According to MACE-MPA-0 (machine-learned potential), tetragonal Sc3Mn2Zn (#123) has a bulk modulus K of 58 GPa.
At the MACE-MPA-0 (machine-learned potential) level, monoclinic KLiCdS2 (#13) shows a ΔHf of -0.94 eV/atom.
According to HSE, monoclinic NaLiCdO2 (#12) (+0.75% (001) biaxial strain) has a calculated smallest valence-to-conduction band gap at the same k-point of 2.433 eV, an E_strain of 0.590 meV atom⁻¹ and a mean in-plane stress (negative in compression) of 0.931 GPa.
At the HSE level, half-Heusler ZrCoAs (under biaxial strain of +2.4% in the (001) plane, other dimensions fixed) shows a lowest ω_opt(Γ) (< 0 if imaginary) of 200.9 cm⁻¹.
According to r²SCAN, NaAgPbCdCl6 (R3) has a ΔHf of -1.36 eV/atom.
According to r²SCAN, rhombohedral Ta4Cr (#166) (remark: without LO-TO splitting) has a top zone-centre optical mode of 228 cm⁻¹.
At the optB86b-vdW level, ilmenite-type sodium manganese trichloride (under biaxial strain of +3% in the (11-20) plane, other dimensions fixed) shows a net magnetic moment μ of 1.00 μB/atom.
At the GGA-PBEsol level, Zn2Hg2SeTe3 (Pmm2) shows a ΔHf of -0.30 eV/atom.
According to GGA-PBEsol, trigonal K3HCl2 (#164) has an εs of 6.3.
According to HSE, orthorhombic Ti2AlSiGe (#44) (fixed Hf2AlSiGe cell) has a lowest ω_opt(Γ) (< 0 if imaginary) of 66.64 cm⁻¹.
According to SevenNet-0 (machine-learned potential), tetragonal MgSc2CAs (#123) has a C44 of 19.13 GPa, a polycrystalline Poisson's ratio ν (Hill average) of 0.371, a longitudinal sound velocity vl (polycrystalline) of 5.780 km s⁻¹, a polycrystalline transverse sound velocity of 2.621 km s⁻¹ and a θD from the mean sound velocity of 342.3 K.
According to HSEsol, tetragonal CoRhSi4 (#123) has a calculated electronic band gap of 0.00 eV.
According to GGA-PBEsol, rhombohedral Ag2Si (#166) has a C33 of 175.6 GPa, a C44 of 24.95 GPa, a Drude plasma energy ħω_p averaged over directions of 5.651 eV, an unscreened plasma energy in the basal plane of 6.065 eV, a bare c-axis plasma frequency ωp,c of 4.714 eV and a direction-averaged resistivity scaling figure of merit (ρ0λ) of 14.78 10⁻¹⁶ Ω m².
At the r²SCAN level, orthorhombic cesium lead trichloride (#63) shows a Γ-point frequency of the computational cell's topmost phonon branch of 228.1 cm⁻¹.
At the AM05 level, tetragonal Cd4ZnTe5 (#119) shows a cell volume per atom of 33.6 Å3/atom.
According to GGA-PBEsol, tetragonal BeZn2CdTe4 (#111) has a bulk modulus K of 50 GPa.